With HSE, we obtain for PbAgH2Cl8 (P-1) a calculated energy gap of 1.69 eV.